Simulation summary

intermetallic Y2IrGa (P2_1/m, No. 11) by anisotropic Eliashberg theory in r2SCAN => superconducting temperature by anisotropic Eliashberg theory in r2SCAN 2.7 K
Y5TeS5 (C2/m, No. 12) by r²SCAN => magnetic moment 0.0 μB per atom
Zn3MnFe8O16 (P-4m2) by r2SCAN+U => free path beyond which half of the heat is carried at 300 K by the Boltzmann equation in r2SCAN+U 167.7 nm, share of the heat-carrying phonons' scattering that is by four-phonon collisions at 300 K by the Boltzmann equation in r2SCAN+U 5.0 %
Sr12Co10O27 (P1) by r2SCAN+U => magnetic moment 0.0 μB per atom